At the DFT-r2SCAN level, La5Si2B8 (P4/mbm) shows a field gradient Vzz (Si) of 1.12 ×10²¹ V/m² and a field gradient's asymmetry (Si) of 0.30.
At the DFT-r2SCAN level, Ag2FeGeS4 (I-4) shows a field gradient Vzz (S) of 12.4 ×10²¹ V/m², a field gradient's asymmetry (S) of 0.11, a quadrupole coupling size (S) of 20.8 MHz and a highest NQR line (S) of 10.4 MHz.
According to DFT-r2SCAN, NaLi4Pa3Se8 (R-3m) has a field gradient Vzz (Na) of 0.12 ×10²¹ V/m², a field gradient's asymmetry (Na) of 0.00, a quadrupole coupling size (Na) of 0.314 MHz and a highest NQR line (Na) of 0.157 MHz.
At the r²SCAN+U level, K2NaNpCl6 (P21/c) shows a field gradient Vzz (K) of -0.83 ×10²¹ V/m², a field gradient's asymmetry (K) of 0.59, a quadrupole coupling size (K) of 1.22 MHz, a highest NQR line (K) of 0.643 MHz, a field gradient Vzz (Na) of 0.129 ×10²¹ V/m² and a field gradient's asymmetry (Na) of 0.56.